Q: What does r²SCAN give for the (201) surface of HfSb (P213)?
A: The surface energy is 1.24 J/m².

Q: What does r²SCAN+rVV10 give for the (311) surface of ammonium copper trifluoride (NH$_4$CuF$_3$) (No. 43) (remark: may be polar)?
A: The surface energy is 0.49 J/m².